Simulation summary

Ag5CuAl4 intermetallic in Pm, Au_{Ag} defect (site 4 of 5), on 1 of 20 sublattice sites
functional: DFT-LDA
density of states within about 0.4 eV of the Fermi level: 0.264 states/eV per atom

TiWCoNi intermetallic in Pmmm
functional: DFT (PBEsol)
density of states within about 0.4 eV of the Fermi level: 1.008 states/eV per atom

Cd3In intermetallic in P4/mmm, Zn_{In} defect, biaxial ε_∥ = +0.8% on (001), 12.5% Zn
functional: DFT (PBEsol)
remark: doubtful
density of states within about 0.4 eV of the Fermi level: 0.352 states/eV per atom

HfTiV2Se8 (hafnium titanium vanadium selenide) in C2/m
functional: rVV10
density of states within about 0.4 eV of the Fermi level: 0.549 states/eV per atom
spin polarisation near the Fermi level: 60.48 %
largest spin moment on one atom: 1.209 μB

TiNbC2 (titanium niobium carbide) in P4/mmm
functional: DFT (r2SCAN)
density of states within about 0.4 eV of the Fermi level: 0.279 states/eV per atom

ZrTi2Al5 intermetallic in C2/m, Al_{Ti}⁰ defect, supercell of 32 atoms
functional: hybrid DFT (HSE06)
density of states within about 0.4 eV of the Fermi level: 0.333 states/eV per atom

Y2VIr3 intermetallic in R-3m, W_{V} defect, on 1 of 4 sublattice sites
functional: DFT (PBEsol)
density of states within about 0.4 eV of the Fermi level: 0.586 states/eV per atom

NbCr4Ga intermetallic in F-43m, Si_{Ga} defect, on 1 of 4 sublattice sites
functional: AM05
density of states within about 0.4 eV of the Fermi level: 0.618 states/eV per atom

1T-platinum diselenide, Bi_{Pt} defect, on 1 of 9 sublattice sites
functional: r2SCAN+rVV10
density of states within about 0.4 eV of the Fermi level: 0.184 states/eV per atom

Hf3Ge in P1
functional: r2SCAN-L
density of states within about 0.4 eV of the Fermi level: 0.844 states/eV per atom

S2 Sb1 Sc4 in P21/m, Se_{S} defect, on 1 of 8 sublattice sites
functional: DFT (PBEsol)
density of states within about 0.4 eV of the Fermi level: 0.595 states/eV per atom

TaNb6MoC4 (tantalum niobium molybdenum carbide) in P3m1, Ta_{Mo}⁰ defect, supercell of 48 atoms
functional: SG4
density of states within about 0.4 eV of the Fermi level: 0.454 states/eV per atom